Simulation summary

We ran HSE06 on r2SCAN geometries on an O atom (bonded to 3 In and 1 Zn at 2.04 to 2.38 Å) in a-InGaZnO (In:Ga:Zn = 4:1:1) (pristine, quenched model 6) (remark: such values missed their lab check; a learned potential made the glass) and found that its C_Q(¹⁷O) is -1.70 MHz. When an I atom (bonded to Si) of intact adsorbed SiH2I2 on bare Si0.5Ge0.5(100) in the p(2×2) buckled-dimer reconstruction (adsorbed at a surface density of 0.82 × 10¹⁴ per cm²) is calculated with r2SCAN on r2SCAN+rVV10 geometries (remark: one random arrangement of the alloy; at best metastable, as a reacted form is lower), the ground-state Bader charge of I is -0.54 e.